{"formula": "PdTa4S8", "sg": "P63/mmc", "xc": "r2SCAN", "elastic stiffness C11 [GPa]": 213, "elastic stiffness C12 [GPa]": 74.3, "elastic stiffness C13 [GPa]": 29.5, "elastic stiffness C33 [GPa]": 95.9}
{"formula": "C10H9N3OS", "sg": "P-1", "xc": "r2SCAN+rVV10", "elastic stiffness C44 [GPa]": 4.2, "elastic stiffness C55 [GPa]": 7.8, "elastic stiffness C66 [GPa]": 4.7, "elastic stiffness C14 [GPa]": -0.3, "elastic stiffness C15 [GPa]": -2.1, "elastic stiffness C16 [GPa]": 4.0}